Calculations on CuGa2AsTe2 [I-4m2] with AMSET without the carriers' screening of phonons (r2SCAN's bands fitted to HSE06's, with spin-orbit coupling) yield a μn at room temperature from AMSET of 3992 cm²/(V s), an AMSET-calculated power factor (PF) at room temperature, maximised over electron concentration of 18.0 μW/(cm K²), a Seebeck coefficient calculated with AMSET at room temperature and an electron concentration of 10¹⁹ cm⁻³ of -108 μV/K, a zT_max (n-type, 300 K, assumed κ_lat) of 0.26, an AMSET electron mobility along the second-best axis at room temperature of 4196 cm²/(V s) and a 1/τ_POP (electrons, pure crystal, 300 K) of 4.6 per ps.